Crystal & Functional & Result \\
\hline
Fm-3m CeO2(111) on R-3m Bi2Te2Se(0001) & r²SCAN+rVV10 & work of separation W_sep 0.294 J m-2; shortest nearest-neighbor distance across the interface 3.08 Å; interface dipole potential 0.0505 eV \\
monoclinic Ni₃Sn₄ (201̄) on fcc Cu (111), lattice match 3 & r²SCAN+rVV10 & work of separation W_sep 2.48 J m-2; shortest nearest-neighbor distance across the interface 2.42 Å; contact potential difference (CPD) -0.460 eV \\